DFT results

compound; space group; functional; remark; bulk over shear modulus; longitudinal sound speed [km/s]; transverse sound speed [km/s]; mean sound speed [km/s]; Debye temperature [K]; minimum lattice thermal conductivity [W/(m K)]
GeSi2O6; C2/c, no. 15; r2SCAN; -; 0.98; 4.45; 2.93; 3.20; 396; 0.99
Cu2Si2AsP3; C2; r2SCAN; metallic, and in good metals electrons carry most of the heat; 3.96; 5.64; 2.45; 2.77; 313; 0.85